DFT results

formula	space group	system	theory	remark	γ_surf [J/m^2]
strontium indium germanide (Sr3In4Ge2)	C2/m, no. 12	(110) facet, 17.2 Å film	SG4	doubtful: it includes the strain energy of another functional's geometry	0.72
MoRh intermetallic	P4/mmm, no. 123	(110) facet, 11.5 Å film	r2SCAN+SOC	-	3.04
hafnium iridium aluminum silicide (Hf3IrAl3Si2)	P-62m, no. 189	(10-10) facet, 11.3 Å film	r²SCAN	-	1.57
strontium magnesium rhodium oxide (Sr2MgRhO6)	I4/m, no. 87	(100) facet, 5.5 Å film	r²SCAN	not the ground state	1.30
manganese nickel germanide (MnNi4Ge)	C2/m, no. 12	(100) facet, 15.0 Å film	PET-OMat-S (machine-learned potential)	-	2.19
calcium cadmium oxide (Ca2CdO3)	Immm, no. 71	(001) facet, 15.0 Å film	SevenNet-l3i5+D3(BJ) (machine-learned potential)	-	1.73
PdNi2 intermetallic	P-3m1, no. 164	(10-11) facet, 8.8 Å film	MEAM (force field)	-	1.71
Nb4VGa3 intermetallic	I4/mcm, no. 140	(101) facet, 6.7 Å film	r²SCAN	-	2.31